Simulation summary

At the DFT (r2SCAN) level, rhombohedral CaAg2Au4Ge (R-3m) shows a volume of 18.9 Å³/atom.

At the DFT (r2SCAN) level, Lu2Mo3O12 (C2/c) shows an electron mass (normal to the bc plane) of 2.1 m_e, an electron mass (along b) of 5.2 m_e and an electron mass (along c) of 6.8 m_e.

According to hybrid DFT (HSE06), KNaMn2Cl6 (C2/c) has a computed band gap of 5.56 eV.

At the DFT (r2SCAN) level, Sr3Cu3Zn2 (Cmcm) shows a mean Bader charge (Sr) of 1.30 e, a mean Bader charge (Cu) of -0.89 e and a mean Bader charge (Zn) of -0.62 e.

According to DFT (r2SCAN), tetragonal Sr3In2O5F2 (I4/mmm) has a field gradient Vzz (In) of 11.0 ×10²¹ V/m², a field gradient's asymmetry (In) of 0.00, a quadrupole coupling size (In) of 204 MHz, a highest NQR line (In) of 34.1 MHz, a field gradient Vzz (F) of 0.70 ×10²¹ V/m² and a field gradient's asymmetry (F) of 0.00.

At the DFT (r2SCAN) level, trigonal Rb2MnFeH6 (P-3m1) shows a magnetisation of 0.39 T.

At the DFT (r2SCAN) level, tetragonal Y2ZrCo2 (P4/mbm) shows a field gradient Vzz (Y) of -5.86 ×10²¹ V/m², a field gradient's asymmetry (Y) of 0.68, a field gradient Vzz (Zr) of 7.26 ×10²¹ V/m², a field gradient's asymmetry (Zr) of 0.00, a quadrupole coupling size (Zr) of 30.9 MHz and a highest NQR line (Zr) of 9.27 MHz.

According to hybrid DFT (HSE06), orthorhombic PaBrCl4 (Pnnm) has a computed least direct gap of 3.92 eV, a computed band gap with spin-orbit coupling of 3.65 eV and a computed least direct gap with spin-orbit coupling of 3.66 eV.